Calculated properties

Ba2Sr3Au4 [P21/c] by r²SCAN => 5p orbital population per Ba atom (occupied states) 6.0, occupied Ba 5p band centre relative to EF -14.43 eV, 5d orbital population per Au atom (occupied states) 9.9, occupied Au 5d band centre relative to EF -4.71 eV
Sc2PdPtSb2 [Pm] by r²SCAN => 3d orbital population per Sc atom (occupied states) 1.8, centre of gravity of the occupied Sc 3d states with respect to the top of the valence band -2.63 eV, 4d orbital population per Pd atom (occupied states) 9.3, centre of gravity of the occupied Pd 4d states with respect to the top of the valence band -4.14 eV, 5d orbital population per Pt atom (occupied states) 9.0, centre of gravity of the occupied Pt 5d states with respect to the top of the valence band -4.23 eV
Cs2TlAlAs2 [Ibam] by r²SCAN+rVV10 => 5p orbital population per Cs atom (occupied states) 5.9, centre of gravity of the occupied Cs 5p states with respect to the top of the valence band -10.06 eV, 6s orbital population per Tl atom (occupied states) 1.8, centre of gravity of the occupied Tl 6s states with respect to the top of the valence band -5.65 eV, 6p orbital population per Tl atom (occupied states) 1.3, 3p orbital population per Al atom (occupied states) 1.8
HfV2Ni4As4 [Pm] by r²SCAN => 5d orbital population per Hf atom (occupied states) 3.2, occupied Hf 5d band centre relative to EF -3.42 eV, 3d orbital population per V atom (occupied states) 4.0, occupied V 3d band centre relative to EF -1.91 eV, 3d orbital population per Ni atom (occupied states) 8.9, occupied Ni 3d band centre relative to EF -2.39 eV